formula	symmetry	theory	N(EF) [per eV per atom]
Fe₂La₂Ge₂C	C2/m	DFT-r2SCAN	0.13
Au₄AgPtPd₂	P4/mmm	DFT-r2SCAN	0.38
BiAu₃Ca₂	Pmm2	DFT-r2SCAN	0.34
Nb3WMn8	P3m1	DFT-r2SCAN	0.66
Bi₆In₁₂Sr	R3̄	r²SCAN+rVV10	0.47
NiPtAg2	P4mm	DFT-r2SCAN	0.65
InTiY₂N	P4/mmm	DFT-r2SCAN	0.36
Pd₆ZrSi₄	P6̄m2	DFT-r2SCAN	0.47
InRhNiSc	F4̄3m	DFT-r2SCAN	0.74
Au₃Ni₂La	Imm2	DFT-r2SCAN	0.25
In₅Y₃	Cmmm	DFT-r2SCAN	0.44
Pt2RhS6	C2/m	r²SCAN+rVV10	0.36